r2SCAN with spin-orbit coupling predicts that Pb2PoS (space group R-3m) has an inversion energy by r2SCAN (negative if inverted) of -0.50 eV.

r2SCAN with spin-orbit coupling predicts that CaGe₂As₂ (space group No. 166) has an inversion energy by r2SCAN (negative if inverted) of -0.02 eV.

r2SCAN with spin-orbit coupling predicts that Bi₂As₂Se₃ (space group No. 166) has an inversion energy by r2SCAN (negative if inverted) of -1.20 eV.